hexagonal lithium gold selenide LiAuSe (P63/mmc) (constrained to the LiAuTe lattice) was studied in BLYP (remark: doubtful: it relaxed to a cell whose proportions differ from the given one's by over 8%), where its lowest Γ-point phonon frequency excluding acoustic modes (imaginary reported as negative) equals -159.7 cm^-1.
Within DFT-PBEsol, monoclinic tin germanide SnGe (C2/m) (biaxial ε_∥ = +0.75%, (001) plane) is found to have a lowest Γ-point phonon frequency excluding acoustic modes (imaginary reported as negative) of 44.31 cm^-1.
ZnCdTe2 (P-4m2) (+1.2% biaxial strain in the (001) plane) was studied in DFT-r2SCAN, where its lowest Γ-point phonon frequency excluding acoustic modes (imaginary reported as negative) equals 46.23 cm^-1.
Within DFT-r2SCAN, trigonal indium gallium aluminum nitride InGa2Al3N6 (P3m1) is found to have a lowest Γ-point phonon frequency excluding acoustic modes (imaginary reported as negative) of 69.99 cm^-1, an orientationally averaged electronic relative permittivity ε_r,∞ of 5.068 and an isotropically averaged refractive index n(λ → ∞) of 2.251.
tetragonal Cd2SSe (P-4m2) was studied in DFT (LDA), where its lowest Γ-point phonon frequency excluding acoustic modes (imaginary reported as negative) equals 47.13 cm^-1.
Within DFT-PBEsol, rhombohedral scandium indium nitride ScInN2 (R-3m) is found to have a lowest Γ-point phonon frequency excluding acoustic modes (imaginary reported as negative) of 133.3 cm^-1, an orientationally averaged electronic relative permittivity ε_r,∞ of 9.089, an isotropically averaged refractive index n(λ → ∞) of 3.015 and a birefringence Δn (n_e − n_o) of -0.087.
orthorhombic tantalum niobium carbide TaNbC2 (Imm2) was studied in DFT-PBE, where its lowest Γ-point phonon frequency excluding acoustic modes (imaginary reported as negative) equals 114.7 cm^-1.
Within MACE-MPA-0 (machine-learned potential), hexagonal Pb3GaPO7 (P63mc) is found to have a lowest Γ-point phonon frequency excluding acoustic modes (imaginary reported as negative) of -165.2 cm^-1.